Calculated properties

We ran DFT-PBEsol on rhombohedral CoNi4Si10 [R-3m] (9 GPa) and found that its lattice constant a is 3.732 Å, its lattice constant c is 45.70 Å, its density is 5.194 g/cm³, its mean distance to the nearest neighbour is 2.267 Å, its shortest distance from Si to its first shell of neighbours is 2.230 Å and its longest distance from Si to its first shell of neighbours is 2.632 Å.
We ran DFT-PBE on orthorhombic Sn2SbNbO6 [Pmm2] (remark: doubtful: it includes the strain energy of another functional's geometry) and found that its formation energy is -1.39 eV/atom.